Computed values

Q: What does r2SCAN+rVV10 give for adsorbed SiH2I2 on unpassivated Ge(100) with a p(2×2) buckled-dimer reconstruction (coverage 0.78 per nm², reacted: split into SiH2I (on Ge) and I (on Ge), 1 I-Si bond opened)?
A: The shortest I_ads–Ge_surf bond distance is 2.58 angstrom and the shortest Si_ads–Ge_surf bond distance is 2.38 angstrom.